DFT results

We ran HSE06-D3(BJ)//r2SCAN+rVV10 on the reaction O-SiH2I* + NH2 → O-SiHI* + NH3 (hydrogen abstraction by a radical; following O-H* + SiH2I2 → O-SiH2I* + HI; the grafted Si is bonded to one O of the surface) on α-cristobalite SiO2(101) at a hydroxyl coverage of 4.9 nm⁻² (one OH per silanol Si) (1.63 nm² cell) (remark: not checked against measurements) and found that its energy of the separated products relative to the separated reactants is -0.98 eV, its E(adsorbed products before desorption) − E(separated reactants) is -1.65 eV and its energy cost of releasing the product molecule from the surface into the gas phase is 0.67 eV.
We ran optB88-vdW//r2SCAN+rVV10 on the reaction Hf(NMe2)4 → C8H23HfN4* + H* (by C-H scission; Hf(NMe2)4 = tetrakis(dimethylamido)hafnium) at a full inhibitor layer of hexafluoroacetylacetone (enol) (bound by Hhfac → C5HO2F6* + ½ H2; 2.0 per nm²) on clean W(110) (1.48 nm² cell) (remark: not checked against measurements; a product has no bond to the surface, and might desorb; the inhibitors move aside, over an unknown barrier) and found that its ΔE_r for forming the adsorbed products from the non-interacting reactants is -1.58 eV.
We ran rev-vdW-DF2 on the reaction AlH3* → AlH2* + H* on Ru(0001) (remark: this method puts whole depositions too far uphill) and found that its reaction energy at infinite separation of the adsorbed species is -0.03 eV.
We ran r2SCAN+rVV10 on the reaction SiMe2(tBu)(NMe2) → SiMe2(tBu)* + NMe2* (SiMe2(tBu)(NMe2) = (tert-butyl)(dimethylamino)dimethylsilane) on clean (100)-oriented TiN surface (1.16 nm² cell) (remark: not checked against measurements) and found that its ΔE_r for forming the adsorbed products from the non-interacting reactants is -0.61 eV.
We ran RPBE//rev-vdW-DF2 on MoCl5* + Al* -> MoCl4* + AlCl* on Mo (321) (remark: this method puts whole depositions too far uphill) and found that its reaction energy at infinite separation of the adsorbed species is -0.78 eV.
When the reaction Mo((CH3)3CN)2(N(CH3)2)2* → Mo((CH3)3CN)2(N(CH3)2)* + N(CH3)2* on Mo/N-terminated β-Mo2N(001) is calculated with r2SCAN+rVV10//rev-vdW-DF2 (remark: this method puts whole depositions too far uphill; the program warned about an electronic state), the reaction energy at infinite separation of the adsorbed species is -0.08 eV.
When the surface reaction H2* + Br* → HBr* + H* on the Al-terminated Al3Ta(110) surface is calculated with RPBE//rev-vdW-DF2 (remark: not checked against measurements), the reaction energy at infinite separation of the adsorbed species is 1.55 eV.
When NH3* + O* -> NH2* + OH* on Ir (211) is calculated with optB88-vdW//rev-vdW-DF2 (remark: not checked against measurements), the reaction energy at infinite separation of the adsorbed species is -0.30 eV.
When Rh(c-CCHCHCHCH)(CO)2* → Rh(CO)2* + c-CCHCHCHCH* on Rh(211) is calculated with RPBE//rev-vdW-DF2 (remark: this method puts whole depositions too far uphill), the reaction energy at infinite separation of the adsorbed species is -0.02 eV.
We ran RPBE//rev-vdW-DF2 on MoF4(ads) → MoF3(ads) + F(ads) on Si-terminated Mo5Si3(110) (remark: this method puts whole depositions too far uphill) and found that its reaction energy at infinite separation of the adsorbed species is -0.84 eV.
We ran r2SCAN+rVV10//rev-vdW-DF2 on H atom transfer from adsorbed CH3CH2CH2C to the Al-terminated θ-CuAl2(001) surface, leaving CH3CH2CHC* (remark: not checked against measurements) and found that its reaction energy at infinite separation of the adsorbed species is 0.65 eV.
When the reaction Si-H* + GeH4 → Si-GeH3* + H2 on Si(110), with one H on each top Si atom (1.25 nm² cell) is calculated with r2SCAN+rVV10 (remark: not checked against measurements), the reaction energy (from the separated reactants to the separated products, with the product in its lowest form found) is -0.21 eV.
We ran HSE06-D3(BJ)//r2SCAN+rVV10 on the reaction O-H* + Hf(NMe2)4 → O-Hf(NMe2)3* + HNMe2 (Hf(NMe2)4 = tetrakis(dimethylamido)hafnium) at a full inhibitor layer of benzenethiol (bound by PhSH + OH* → C6H5S* + H2O; 4.2 per nm²), less one molecule per cell, on amorphous HfO2 with 6.7 OH per nm² (1.19 nm² cell) (remark: not checked against measurements; a surface atom is drawn up, over an unknown barrier; one patch of a glass that a learned potential made) and found that its ΔE_r for forming the adsorbed products from the non-interacting reactants is -0.68 eV.
We ran optB88-vdW//rev-vdW-DF2 on dissociation of adsorbed CH3CH2CH3 into CH3CH2CH2* and H* on Si-terminated t-MoSi2(112) (tetragonal) (remark: not checked against measurements) and found that its reaction energy at infinite separation of the adsorbed species is -0.75 eV.
We ran ωB97M-V//r2SCAN+rVV10 on the reaction O-H* + MoO2Cl2 → O-MoO2Cl* + HCl at a full inhibitor layer of hexamethyldisilazane (bound by SiMe3(NHSiMe3) + H* → SiC3H9* + SiC3H11N; 2.7 per nm²) on amorphous Al2O3 with 7.2 OH per nm² (1.11 nm² cell) (remark: not checked against measurements; one patch of a glass that a learned potential made; the slab has a lower form) and found that its energy of the separated products relative to the separated reactants is 0.23 eV.
When AlHCl* → AlH* + Cl* on Cu(111) is calculated with optB88-vdW//rev-vdW-DF2 (remark: this method puts whole depositions too far uphill), the reaction energy at infinite separation of the adsorbed species is 0.39 eV.
When the surface reaction CH3NCCH2(a) → CH3NC(a) + CH2(a) on Si-terminated MnP-structured RhSi(011) (axes b < a < c) is calculated with optB88-vdW//rev-vdW-DF2 (remark: not checked against measurements), the reaction energy at infinite separation of the adsorbed species is 0.79 eV.
We ran RPBE//rev-vdW-DF2 on the reaction Al(C2H5)3I* → Al(C2H5)3* + I* on Al/Sc-terminated Al3Sc(111) (remark: this method puts whole depositions too far uphill) and found that its reaction energy at infinite separation of the adsorbed species is -0.19 eV.
We ran r2SCAN+rVV10//rev-vdW-DF2 on the surface reaction W(CH3)6_ads + H_ads → W(CH3)5_ads + CH4_ads on Si-terminated tetragonal WSi2(112) (remark: this method puts whole depositions too far uphill) and found that its reaction energy at infinite separation of the adsorbed species is -1.18 eV.